DFT results

compound & symmetry & case & functional & remark & result \\
\hline
N diffusion along the bcc Mo Σ5[001](310) STGB & - & - & r²SCAN & this method missed its lab check & energy barrier for interstitial nitrogen migration parallel to [001] 1.20 eV; energy barrier for interstitial nitrogen migration parallel to [1-30] 1.24 eV \\
N on P's site in free-standing monolayer phosphorene & - & - & rev-vdW-DF2 & not checked against measurements & formation energy when neutral (from N2 gas and black P) 0.60 eV; formation energy when neutral (with P from the monolayer itself and the rest from the elements) 0.70 eV \\
gas-phase reaction Ru(OAc)3 → Ru(OAc)2 + OAc & - & - & PBE0-D3(BJ) & - & Ru-O bond length to the leaving ligand in the reactant 2.062 Å; total Wiberg-Mayer bond order to the leaving ligand 0.86; Bader charge of the leaving ligand in the reactant -0.53 e; electronic bond dissociation energy without fragment relaxation 443 kJ mol⁻¹ \\
otherwise H-covered Si(001)-2×1 with rebonded SB steps & - & reaction Br* + H* → HBr(g) (recombinative desorption) at two neighbouring rebonded atoms at a step's foot (Si-Br and Si-H), 4.73 nm² cell & HSE06-D3(BJ)//r²SCAN+rVV10 & not checked against measurements & net reaction energy to the desorbed, separated products 3.28 eV; reaction energy, final state = products on the surface before desorption 2.92 eV; product desorption energy 0.36 eV \\
CO(ads) on clean Ta(110) & - & molecular adsorbate, areal density 0.81 nm⁻² & r²SCAN+rVV10 & - & shortest bond from adsorbate O to surface Ta 2.22 Å; shortest bond from adsorbate C to surface Ta 2.02 Å; largest Δr(C–O) upon adsorption 0.230 Å \\
Ti on the Co site at the Σ11 (113)[1-10] symmetric tilt grain boundary in fluorite CoSi₂ & - & area per solute atom of 0.94 nm² & r²SCAN & not checked against measurements; the solute relaxes over 1 Å off that site & energy change on moving the solute from a substitutional site in bulk CoSi₂ to the most stable segregation site -1.33 eV \\
NH₂O⁻-induced splitting of the Si–N bond of the water-solvated silicon nitride cluster Si(NHSiH₃)₂(OH)-NHSiH₃ & - & 3 additional explicit H₂O, etchant at 1 mol L⁻¹, associative reaction path & PBE0-D3(BJ)/SMD//B3LYP-D4 & this method missed its lab check; the change with temperature is unreliable; ωB97M-V's Si-N barriers are far below those from measured etch rates & log10 of the Eyring rate constant per bond (s⁻¹) at 80 °C and 1 M etchant 3.7 \\
InGaZnO4 & P2/m & Cr on Ga's site, Ga and Zn ordered in rows, charge +1, spin 1, about Cs symmetry & HSE06 & - & net spin magnetization summed over all Cr sites 1.95 electrons; net spin magnetization summed over all Ga sites 0.01 electrons; net spin magnetization summed over all In sites 0.01 electrons; net spin magnetization summed over all O sites 0.04 electrons; net spin magnetization summed over all Zn sites 0.00 electrons \\
AlMe3 adsorbed on amorphous SiO2 with 2.1 OSiMe3 and 2.1 OH per nm² & - & coverage 0.69 per nm², intact & CCSD(T)-corrected RPA+rSE//r²SCAN+rVV10 & not checked against measurements; distant slab atoms move, so it may depend on the cell's size; one small patch, and a learned potential made the glass; counts from the monomer, though the vapour can be largely dimers; the surface is metastable, as it has a lower form & adsorption energy, defined as E(adsorbate/surface) − E(surface) − E(free adsorbate) -1.08 eV \\
SiH₂Br₂(ads) → SiHBr₂(ads) + H(ads) on Si-terminated C54-phase TiSi₂(111) & - & - & harmonic transition-state theory on r²SCAN+rVV10//rev-vdW-DF2 & the same calculation in rev-vdW-DF2 missed its lab check on barriers; no saddle, as the path falls straight to the products & log10(k_f/s⁻¹) at 200 °C 12.1; log10(k_f/s⁻¹) at 300 °C 12.2; log10(k_f/s⁻¹) at 400 °C 12.2; base-10 logarithm of the per-site reverse rate constant in s⁻¹ at 300 °C and unit coverages 7.8; log10 of the reaction probability per incident gas molecule at 300 °C -0.1 \\
gaseous BMe(OEt) & - & name: ethoxo(methyl)boron & ωB97X-D3(BJ) & - & ZPE 3.007 eV \\
OH-terminated wz-CoO(0001), 5.7 bridge-bonded OH per nm², a model for cobalt's native oxide & - & tricarbonyl(trimethylenemethane)ruthenium adsorbed on a full inhibitor layer of acetylacetone (enol) (bound by Hacac + OH* → C5H7O2* + H2O; 2.8 per nm²), less one molecule per cell,, in-plane cell area 1.40 nm² & rev-vdW-DF2//r²SCAN+rVV10 & not checked against measurements; this method nearly closes the oxide's gap & molecular adsorption energy, E(surface + molecule) − E(surface) − E(molecule) -0.48 eV \\
gaseous mmp & - & name: 1-methoxy-2-methyl-2-propoxyl radical & r²SCAN-D4//ωB97X-D3(BJ) & not checked against measurements & vertical IP 8.68 eV; adiabatic ionization potential with rearrangement of the cation 5.61 eV; vertical EA 1.58 eV; vertical detachment energy of the anion 1.87 eV \\
amorphous In-Ga oxide (In:Ga = 1:1) & - & O atom (bonded to 1 In and 2 Ga at 1.86 to 2.15 Å), defect-free, quenched sample 4 & r²SCAN & such values missed their lab check; a learned potential made the glass & nuclear quadrupole coupling constant C_Q of ¹⁷O 4.19 MHz; η_Q 0.51 \\
monoclinic hafnia & P2₁/c, no. 14 & Sr dopant on a Hf site, ground-state configuration in each charge state & HSE06 & not checked against measurements & lowest of the three principal elastic dipole components, charge -2, Fermi level pinned to the VBM (positive = lattice dilation) 12.7 eV; intermediate principal component of the defect elastic dipole in charge state -2, Fermi energy at the valence-band maximum, positive for a defect that expands the host 18.4 eV; largest principal value of the elastic dipole tensor in charge state -2 with the Fermi level at the VBM (positive for lattice expansion) 26.7 eV \\
Al substituting for Ru at the coincidence interface of RuAl(110) with Si-terminated 3C-SiC(111) & - & one antisite atom per 1.64 nm², matched at 13:20 surface cells, rotated by 16.1°, SiC strained by 0.8% and -1.3% & RPBE & the same calculation in r2SCAN missed its lab check; an idealized interface, with no sites tried inside the SiC; includes a transfer of charge that parted faces wouldn't have & Rice–Wang change in the work of separation per antisite atom on the SiC fracture surface (negative if embrittling) 0.20 eV \\
aqueous [Ti(C4H5NO4)(OH)2(H2O)] & - & octahedral, singlet, ligand bound by 1 amine N and 2 carboxyl O; ligand, in any protonation state: iminodiacetate & ωB97M-V/SMD//B3LYP-D4 with 12 explicit outer waters & - & sum of IAO charges on the outer-shell water molecules 0.10 e \\
ordered Hf₀.₅Zr₀.₅O₂ & Pc, no. 7 & defect pair of an O vacancy and an O vacancy, polar orthorhombic phase, Hf and Zr in alternate (001) planes, charge +1, spin 1/2, on the O site with 1 Hf and 2 Zr at a mean 2.11 Å and the O site with 2 Hf and 2 Zr at a mean 2.19 Å, about C1 symmetry, nucleus: Hf with 6 O at 2.03 to 2.24 Å, 3.91 Å from the atom with the most spin & r²SCAN on HSE06 geometries & - & Voronoi spin population of the atom 0.179 electrons \\
2H-molybdenum diselenide & P6₃/mmc, no. 194 & Na interstitial, μ_i = μ_i(pure element) for every species & rev-vdW-DF2 with HSE06 band edges & a lower state may be missing; not checked against measurements & midgap formation energy 0.01 eV; equilibrium charge state for a mid-gap Fermi level 1 e \\
beta-gallium(III) oxide & C2/m, no. 12 & W interstitial & DD-RSH-CAM & a lower state may be missing; spin-orbit coupling matters here, and is left out; less sure for a partly filled d or f shell; an unsure finite-size correction; the host's gap may be too wide; this method missed its lab check & (6+/5+) level relative to the valence band maximum 2.27 eV; (6+/5+) level's depth below the conduction band minimum 3.48 eV \\
N on O's site in amorphous In-Ga-Zn oxide (In:Ga:Zn = 2:3:1) & - & at an O site originally bonded to Ga at 1.95 Å, Ga at 2.12 Å, In at 2.13 Å, In at 2.30 Å & HSE06 (relaxed in HSE06) & a learned potential made the glass; not checked against measurements, and a related check on crystals missed; one site in one model & (+/0) level's depth below the conduction band minimum 0.80 eV; (0/-) level's depth below the conduction band minimum 1.25 eV; (+/-) level relative to the valence band maximum 1.56 eV; (+/0) level relative to the valence band maximum 1.79 eV; (0/-) level relative to the valence band maximum 1.34 eV \\
NF3 adsorbed on bare α-Al2O3(0001) & - & coverage 0.73 per nm², reacted: split into NO (with O from the surface, unbound) and 3 × F (on Al), 3 F-N bonds opened & ωB97M-V//r²SCAN+rVV10 & not checked against measurements; other products may be lower & reactive adsorption energy E_ads vs. gas-phase adsorbate (more negative = stronger binding) -6.51 eV \\
dissociative electron ionisation of isolated AlH₃(CO) (products: AlH₃, CO⁺, 2 e⁻) & - & - & B2GP-PLYP-D3(BJ)//ωB97X-D3(BJ) & not checked against measurements & thermochemical threshold E_th(0 K) 14.44 eV \\
gaseous tBuCOOH⁺ & - & doublet, cation of: pivalic acid & ωB97X-D3(BJ) & - & O–H bond length 0.979 Å \\
nickel monoaluminide & Pm-3m, no. 221 & (6 -1 1) face, unreconstructed, vicinal to Al-ended (100), lowest-energy edge termination in PBEsol at midway chemical potentials, whose least coordinated atom is Al with 7 neighbours, with 1 fewer Al atom per period than the crystal and its terraces would have & r²SCAN+rVV10 on rescaled PBEsol geometries & not checked against measurements & WF 4.21 eV \\
hydrolytic Si–O bond scission by H₃O⁺ in aqueous acid for silicon oxynitride modeled as the Si(NH₂)(OH)₂-OSiH₃ cluster & - & 3 additional explicit H₂O, etchant at 1 mol L⁻¹, associative reaction path & ωB97M-V/SMD//B3LYP-D4 & this method missed its lab check & G_rel of the 4th TS (Si–O bond-breaking step, 25 °C, separated reactants as reference) 22.6 kJ mol⁻¹; ΔG(separated reactants → product complex) at 25 °C 11.9 kJ mol⁻¹ \\
hexagonal cadmium sulphide & - & Li dopant on a Cd site & HSE06 & - & d_min(Li–S), q = +1 2.30 Å; displacement of Li from the lattice site in charge state +1 0.46 Å \\
the reactant complex of the gas-phase oxidative addition Co(CO)2(NO) + SiH2Cl2 → CoH(SiHCl2)(CO)2(NO) & - & singlet & ωB97M-V//ωB97X-D3(BJ) & not checked against measurements; spin-contaminated & ΔH_298 with respect to the isolated reactants -43.7 kJ mol⁻¹ \\
aluminum nitride & P6₃mc, no. 186 & ordered alloy with Mg substituting for 1 of 8 Al atoms, wurtzite, charge-neutral Al₇MgN₈ supercell, space group P3m1, uniaxial tension along [0001], other stress components relaxed & r²SCAN & - & transverse strain perpendicular to the loading direction and to [2-1-10] at 1% tensile strain -0.2 %; transverse strain perpendicular to the loading direction and to [2-1-10] at 2.5% tensile strain -0.5 %; transverse strain perpendicular to the loading direction and to [2-1-10] at 5% tensile strain -1.0 %; transverse strain perpendicular to the loading direction and to [2-1-10] at 7.5% tensile strain -1.3 %; transverse strain perpendicular to the loading direction and to [2-1-10] at 10% tensile strain -1.5 %; transverse strain perpendicular to the loading direction and to [2-1-10] at 12.5% tensile strain -1.7 % \\
a-In–Ga–Zn–O with cation ratio In:Ga:Zn = 2:1:1 & - & Ga atom (bonded to 4 O; 2.77 Å from the defect) at an O vacancy (charge +2; the missing O was bonded to 1 In, 1 Ga and 2 Zn; nearest metals Zn at 1.9 Å, In at 2.4 Å, Zn at 2.8 Å, Ga at 2.8 Å and Ga at 3.6 Å) & LAK on r²SCAN geometries & such values missed their lab check; a learned potential made the glass; includes a lasting rearrangement of the glass & gallium-71 quadrupolar coupling C_Q 18.5 MHz \\
F-43m SiGe host with bismuth incorporated at 3.7% of the silicon lattice positions (8.7×10²⁰ cm⁻³) & - & chemically ordered alloy, periodic neutral impurities, r2SCAN lattice of the undoped host, spin-orbit coupling neglected & r²SCAN & the same calculation in HSE06 missed its lab check; the Fermi level is uncertain & E_F − E_VBM 0.989 eV \\
SiH₃-GeH₃(aq) & - & pre-attack state, target bond denoted by the dash & B3LYP-D4/C-PCM & - & d(Si–Ge) for the bond to the leaving group 2.390 Å \\